Simulation summary

Within r²SCAN, an In atom (bonded to 5 O; 3.35 Å from the defect) (the higher in shift of 2 such) at an O vacancy holding one H (charge +1; as H on metal; the missing O was bonded to 1 In and 3 Zn; nearest metals Zn at 1.9 Å, Zn at 2.3 Å, In at 2.6 Å, Zn at 2.9 Å and Ga at 3.2 Å) in a-InGaZnO4 (cooling rate 270 K/ps) (remark: not checked against measurements; a learned potential made the glass; includes a lasting rearrangement of the glass; without the cell's charged background, about 0.2 eV higher per unit of positive charge; with the core hole its sign may differ) is found to have an initial-state In 1s binding-energy shift (relative to its element's mean in the defect-free film) of -0.09 eV and an initial-state In 1s binding-energy shift (relative to the same atom without the defect) of -0.36 eV.
Within r²SCAN, an In atom (bonded to 6 O; to 7 O without the defect; 3.52 Å from the defect) at an O vacancy (charge +2; the missing O was bonded to 3 In; nearest metals In at 2.1 Å, In at 2.5 Å, In at 3.3 Å, In at 3.4 Å and In at 3.5 Å) in amorphous form of In2O3 (remark: not checked against measurements; a learned potential made the glass; includes a lasting rearrangement of the glass; without the cell's charged background, about 0.2 eV higher per unit of positive charge; with the core hole its sign may differ) is found to have an initial-state In 1s binding-energy shift (relative to its element's mean in the defect-free film) of 0.23 eV and an initial-state In 1s binding-energy shift (relative to the same atom without the defect) of 0.22 eV.
An In atom (bonded to 5 O; 3.17 Å from the defect) at an O vacancy (charge +2; the missing O was bonded to 2 In and 2 Zn; nearest metals Zn at 2.1 Å, In at 2.4 Å, In at 2.5 Å, Zn at 2.5 Å and In at 3.2 Å) in amorphous multicomponent oxide with In, Ga and Zn cations in a mole ratio of 3:1:2 was studied in r²SCAN (remark: not checked against measurements; a learned potential made the glass; without the cell's charged background, about 0.2 eV higher per unit of positive charge; with the core hole its sign may differ), where its initial-state In 1s binding-energy shift (relative to its element's mean in the defect-free film) equals 0.48 eV and its initial-state In 1s binding-energy shift (relative to the same atom without the defect) equals 0.23 eV.
An In atom (bonded to 5 O; to 6 O without the defect; 2.84 Å from the defect) at an O vacancy holding one H (charge +1; as H on metal; the missing O was bonded to 3 In and 1 Zn; nearest metals In at 2.1 Å, In at 2.2 Å, Zn at 2.4 Å, In at 2.8 Å and In at 3.4 Å) in amorphous multicomponent oxide with In, Ga and Zn cations in a mole ratio of 10:1:1 was studied in r²SCAN (remark: not checked against measurements; a learned potential made the glass; without the cell's charged background, about 0.2 eV higher per unit of positive charge; with the core hole its sign may differ), where its initial-state In 1s binding-energy shift (relative to its element's mean in the defect-free film) equals 0.10 eV and its initial-state In 1s binding-energy shift (relative to the same atom without the defect) equals 0.27 eV.